Simulation summary

Task: estimate the PBEsol result for BaMgTl<sub>2</sub>Cl<sub>6</sub> (R-3, rhombohedral).
Answer: E<sub>f</sub> -1.73 eV per atom

Task: estimate the HISS result for CaCdAl<sub>8</sub>O<sub>14</sub> (C2, monoclinic) (ε = +1.5% along [010], all other strain components zero).
Answer: calculated E<sub>g</sub>^dir 6.025 eV

Task: estimate the PBEsol result for ordered TlO<sub>3</sub>Br<sub>0.5</sub>Cl<sub>0.5</sub> (R3m, rhombohedral).
Answer: V/N 17.4 Å³/atom

Q: What does PBEsol+D3(BJ) give for AgCd<sub>2</sub>InSe<sub>4</sub> (I-42m, tetragonal) (remark: doubtful: it includes the strain energy of another functional's geometry)?
A: The E<sub>f</sub> is -0.36 eV per atom.

Q: What does LDA give for AgMgZnGaS<sub>4</sub> (I-4, tetragonal)?
A: The E<sub>f</sub> is -0.90 eV per atom.

Task: estimate the PET-OMat-S (machine-learned potential) result for BaNiIn (P-6m2, hexagonal).
Answer: lowest ω<sub>opt</sub>(Γ) (< 0 if imaginary) 57.97 cm^-1

Q: What does HSE06+BSE give for ordered Ga<sub>0.5</sub>Al<sub>0.5</sub>N (P3m1, trigonal)?
A: The refractive index at 589 nm including excitonic effects is 2.374.

Q: What does r2SCAN+SOC give for HfTiNbGa (P4mm, tetragonal)?
A: The density of states N(E) averaged over approximately E<sub>F</sub> ± 0.2 eV is 0.957 states/eV per atom and the ⟨v<sub>F</sub>⟩ is 3.605 10⁵ m/s.

Q: What does r2SCAN give for In3AlO6 (P-6m2) (-0.8% uniaxial strain along [11-20])?
A: The V/N is 12.2 Å³/atom.

Q: What does PBEsol give for B<sub>6</sub>As<sub>3</sub>PSb<sub>2</sub> (P1, triclinic)?
A: The E<sub>f</sub> is 0.07 eV per atom.

Q: What does SCAN give for HfAuAl (F-43m, cubic)?
A: The E<sub>f</sub> is -0.81 eV per atom.

Task: estimate the HSE06 result for chalcopyrite copper aluminum disulfide (I-42d, tetragonal).
Answer: E<sub>f</sub> -0.99 eV per atom